Calculated properties

Task: estimate the ωB97M-V/SMD//B3LYP-D4 result for Ga(OH)₂(H₂O)-AsH₂ (GaAs cluster model) + H2O at TS1 of aqueous Ga-As bond cleavage (2 further explicit waters, in pure water, hydrolysis; at this point: H transfer).
Answer: Wiberg bond order (WBO) of the gallium–arsenic bond to the leaving group 0.78, IAO atomic charge at the Ga centre 1.14 e and net atomic charge of the leaving As from IAO population analysis 0.10 e